At the ωB97M-V/SMD//B3LYP-D4 level, the intermediate in the aqueous cleavage of the In-As bond of In(OH)2(H2O)-AsH2 (a cluster model of InAs) by OH⁻ (no further explicit waters, etchant at 1 mol/L, hydrolysis; at this point: with the bond broken and no new group other than water on the metal) shows a bond order (Wiberg) of the In–As linkage to the departing fragment of 0.06, a net atomic charge of the indium centre from intrinsic atomic orbitals of 1.62 e and a leaving-arsenic IAO charge of -0.63 e.